First-principles data

Ba2PtAu (Amm2), at 6 GPa by SevenNet-l3i5 (machine-learned potential) -> minimum optical phonon frequency ω_min at the Γ point (imaginary modes negative) 51.03 cm^-1
CsRb2KS2 (P-4m2, no. 115) by r2SCAN -> minimum optical phonon frequency ω_min at the Γ point (imaginary modes negative) 46.87 cm^-1, average high-frequency dielectric constant 3.055, isotropically averaged refractive index n(λ → ∞) 1.748, Δn (ne − no) 0.003
LiC2O2 (C2/m, no. 12), biaxially strained by +2% in the (010) plane, cell otherwise fixed by r2SCAN -> minimum optical phonon frequency ω_min at the Γ point (imaginary modes negative) 94.68 cm^-1
YHAt2 (P63/mmc, no. 194) by PET-MAD-S 1.6+D3(BJ) (machine-learned potential) -> minimum optical phonon frequency ω_min at the Γ point (imaginary modes negative) 15.53 cm^-1
MgGaAlO4 (Imma) by MACE-MPA-0 (machine-learned potential) -> minimum optical phonon frequency ω_min at the Γ point (imaginary modes negative) 143.5 cm^-1
IF3 (Cmc21, no. 36), 2 GPa by r²SCAN+D3(BJ) -> minimum optical phonon frequency ω_min at the Γ point (imaginary modes negative) 49.77 cm^-1
Cu3Au-type Pt3Sn, +0.5% (111) biaxial strain by HISS+SOC -> minimum optical phonon frequency ω_min at the Γ point (imaginary modes negative) 96.64 cm^-1
CaO (P63mc) by r2SCAN -> minimum optical phonon frequency ω_min at the Γ point (imaginary modes negative) 74.39 cm^-1, average high-frequency dielectric constant 3.085, isotropically averaged refractive index n(λ → ∞) 1.756, Δn (ne − no) 0.012; vs measured: CaO (Fm-3m): electronic permittivity = 3.28 (square of refractive index); CaO (lime, cubic, Fm-3m): refractive index = 1.84 (at 589 nm)
Ba3Hf2O7 (I4/mmm, no. 139) by r2SCAN -> minimum optical phonon frequency ω_min at the Γ point (imaginary modes negative) 64.43 cm^-1, average high-frequency dielectric constant 4.163, isotropically averaged refractive index n(λ → ∞) 2.040, Δn (ne − no) 0.011
Ca4N2ClI (P-6m2, no. 187), 2 GPa by HSE06 -> minimum optical phonon frequency ω_min at the Γ point (imaginary modes negative) 65.99 cm^-1
LiVPtZn (F-43m, no. 216) by PBEsol -> minimum optical phonon frequency ω_min at the Γ point (imaginary modes negative) 192.9 cm^-1
SrAlGaB2O7 (R3, no. 146) by HSE06 -> minimum optical phonon frequency ω_min at the Γ point (imaginary modes negative) 31.47 cm^-1
Nb4GaSiN2 (P-6m2, no. 187) by PBEsol -> minimum optical phonon frequency ω_min at the Γ point (imaginary modes negative) 96.34 cm^-1, ρab (phonon-limited, 300 K) 24.96 μΩ-cm, c-axis electron-phonon resistivity at 300 K 83.20 μΩ-cm, electron-phonon interaction constant lambda 0.700, electron MFP at 300 K 4.085 nm
Mg5SSe4 (Immm, no. 71) by PBEsol -> minimum optical phonon frequency ω_min at the Γ point (imaginary modes negative) 88.72 cm^-1, average high-frequency dielectric constant 6.449, isotropically averaged refractive index n(λ → ∞) 2.540
ScAgCd2 (Fm-3m) by PBEsol -> minimum optical phonon frequency ω_min at the Γ point (imaginary modes negative) 113.5 cm^-1
CsAcTe2 (P63/mmc) by r2SCAN -> minimum optical phonon frequency ω_min at the Γ point (imaginary modes negative) 22.55 cm^-1, average high-frequency dielectric constant 5.013, isotropically averaged refractive index n(λ → ∞) 2.239, Δn (ne − no) -0.202